Simulation summary

Task: estimate the r2SCAN result for AsCrMn in F-43m (remark: may be wrong, to judge by measurements).
Answer: magnetic ordering (Curie) temperature 2350 K, magnetic transition temperature (MFA) 3450 K, asymptotic Curie temperature -3720 K and total magnon bandwidth W_mag 583 meV

Task: estimate the r2SCAN+U result for AgCrF6 in P-1.
Answer: magnetic ordering (Curie) temperature 146 K, magnetic transition temperature (MFA) 241 K, asymptotic Curie temperature -202 K, total magnon bandwidth W_mag 123 meV, spin-wave exchange stiffness D 389 meV Å² and exchange stiffness constant A_ex 1.5 pJ/m

Task: estimate the r2SCAN result for La2NiP3Rh4 in P-4m2.
Answer: magnetic ordering (Curie) temperature 159 K, magnetic transition temperature (MFA) 268 K, asymptotic Curie temperature 268 K and total magnon bandwidth W_mag 383 meV

Q: What does r2SCAN give for F6Rb5 in C2/m?
A: The magnetic ordering (Curie) temperature is 16 K, the magnetic transition temperature (MFA) is 64 K, the asymptotic Curie temperature is 62 K and the total magnon bandwidth W_mag is 384 meV.